r2SCAN+rVV10 gives thallium arsenic selenide (R3m) a mean Tl on-site force constant of 27 N/m, a mean As on-site force constant of 154 N/m and a mean Se on-site force constant of 76 N/m.
r2SCAN meta-GGA gives BaCuF5 (Immm) a mean Ba on-site force constant of 72 N/m, a mean Cu on-site force constant of 527 N/m and a mean F on-site force constant of 124 N/m.
r2SCAN meta-GGA gives matlockite-type calcium hydride chloride a mean Ca on-site force constant of 88 N/m, a mean H on-site force constant of 53 N/m and a mean Cl on-site force constant of 60 N/m.
r2SCAN meta-GGA predicts that RbBiO2 (C2/c) has a mean Rb on-site force constant of 41 N/m, a mean Bi on-site force constant of 273 N/m and a mean O on-site force constant of 134 N/m.
r2SCAN+rVV10 gives GeS (P63mc) a mean Ge on-site force constant of 116 N/m and a mean S on-site force constant of 121 N/m.
r2SCAN meta-GGA predicts that lanthanum aluminium oxide (Cmcm) has a mean La on-site force constant of 185 N/m, a mean Al on-site force constant of 476 N/m and a mean O on-site force constant of 226 N/m.
r2SCAN+U gives Ba3Zr2MoO9 (C2/m) a mean Ba on-site force constant of 96 N/m, a mean Zr on-site force constant of 349 N/m, a mean Mo on-site force constant of 414 N/m and a mean O on-site force constant of 162 N/m.
r2SCAN meta-GGA predicts that CrUSe3 (Pnma) has a mean Cr on-site force constant of 108 N/m, a mean U on-site force constant of 107 N/m and a mean Se on-site force constant of 96 N/m.
r2SCAN meta-GGA predicts that B6C (R-3m) has a mean B on-site force constant of 366 N/m and a mean C on-site force constant of 483 N/m.
r2SCAN meta-GGA gives Ag2VO2(AsO4) (P-1) a mean Ag on-site force constant of 67 N/m, a mean V on-site force constant of 576 N/m, a mean As on-site force constant of 735 N/m and a mean O on-site force constant of 251 N/m.
r2SCAN meta-GGA predicts that Na3Mg2P5O16 (P2/c) has a mean Na on-site force constant of 47 N/m, a mean Mg on-site force constant of 158 N/m, a mean P on-site force constant of 1051 N/m and a mean O on-site force constant of 382 N/m.
r2SCAN meta-GGA predicts that silver orthosilicate (P42/n) has a mean Ag on-site force constant of 108 N/m, a mean Si on-site force constant of 649 N/m and a mean O on-site force constant of 266 N/m.
r2SCAN meta-GGA predicts that ZrTaC2 (R-3m) has a mean Zr on-site force constant of 273 N/m, a mean Ta on-site force constant of 237 N/m and a mean C on-site force constant of 232 N/m.
r2SCAN+U gives Ag2MnF6 (P-3) a mean Ag on-site force constant of 53 N/m, a mean Mn on-site force constant of 594 N/m and a mean F on-site force constant of 124 N/m.
r2SCAN meta-GGA gives Ca2MgSbO6 (P21/c) a mean Ca on-site force constant of 91 N/m, a mean Mg on-site force constant of 132 N/m, a mean Sb on-site force constant of 404 N/m and a mean O on-site force constant of 168 N/m.
r2SCAN meta-GGA gives geikielite (magnesium titanium trioxide) (R-3) a mean Mg on-site force constant of 159 N/m, a mean Ti on-site force constant of 405 N/m and a mean O on-site force constant of 223 N/m.
r2SCAN+rVV10 gives Hg4SeS3 (Pmn21) a mean Hg on-site force constant of 67 N/m, a mean Se on-site force constant of 111 N/m and a mean S on-site force constant of 111 N/m.
r2SCAN meta-GGA predicts that caesium nitrite (P3121) has a mean Cs on-site force constant of 30 N/m, a mean N on-site force constant of 578 N/m and a mean O on-site force constant of 330 N/m.
r2SCAN meta-GGA predicts that Cu2HgIn2S5 (Cm) has a mean Cu on-site force constant of 55 N/m, a mean Hg on-site force constant of 69 N/m, a mean In on-site force constant of 149 N/m and a mean S on-site force constant of 133 N/m.
r2SCAN+U gives double perovskite NiMnIn2O6 a mean Ni on-site force constant of 220 N/m, a mean Mn on-site force constant of 456 N/m, a mean In on-site force constant of 228 N/m and a mean O on-site force constant of 204 N/m.
r2SCAN meta-GGA gives zinc aluminum sulfide (Fd-3m) a mean Zn on-site force constant of 108 N/m, a mean Al on-site force constant of 147 N/m and a mean S on-site force constant of 161 N/m.
r2SCAN meta-GGA predicts that NdTaO4 (P2/c) has a mean Nd on-site force constant of 226 N/m, a mean Ta on-site force constant of 585 N/m and a mean O on-site force constant of 223 N/m.
r2SCAN meta-GGA gives Zr6Co23 (Fm-3m) a mean Zr on-site force constant of 131 N/m and a mean Co on-site force constant of 165 N/m.
r2SCAN meta-GGA predicts that Pb4ZrTi3O12 (I4mm) has a mean Pb on-site force constant of 98 N/m, a mean Zr on-site force constant of 363 N/m, a mean Ti on-site force constant of 373 N/m and a mean O on-site force constant of 169 N/m.
r2SCAN+rVV10 gives monoclinic caesium tin chloride a mean Cs on-site force constant of 28 N/m, a mean Sn on-site force constant of 105 N/m and a mean Cl on-site force constant of 49 N/m.
r2SCAN+rVV10 gives PbSnTe2 (R3m) a mean Pb on-site force constant of 52 N/m, a mean Sn on-site force constant of 54 N/m and a mean Te on-site force constant of 60 N/m.
r2SCAN meta-GGA predicts that molybdic anhydride (Pc) has a mean Mo on-site force constant of 729 N/m and a mean O on-site force constant of 266 N/m.
r2SCAN meta-GGA gives Ag2HgSiSeS3 (Cm) a mean Ag on-site force constant of 47 N/m, a mean Hg on-site force constant of 59 N/m, a mean Si on-site force constant of 260 N/m, a mean Se on-site force constant of 128 N/m and a mean S on-site force constant of 143 N/m.
r2SCAN meta-GGA predicts that YSc5N6 (C2/m) has a mean Y on-site force constant of 285 N/m, a mean Sc on-site force constant of 218 N/m and a mean N on-site force constant of 184 N/m.
r2SCAN+rVV10 predicts that P2TeO7 (P-1) has a mean P on-site force constant of 987 N/m, a mean Te on-site force constant of 343 N/m and a mean O on-site force constant of 352 N/m.
r2SCAN meta-GGA predicts that Sr3MgGeN4 (Pnna) has a mean Sr on-site force constant of 107 N/m, a mean Mg on-site force constant of 193 N/m, a mean Ge on-site force constant of 383 N/m and a mean N on-site force constant of 173 N/m.
r2SCAN meta-GGA gives K2CdAu4S4 (Ibam) a mean K on-site force constant of 24 N/m, a mean Cd on-site force constant of 77 N/m, a mean Au on-site force constant of 120 N/m and a mean S on-site force constant of 150 N/m.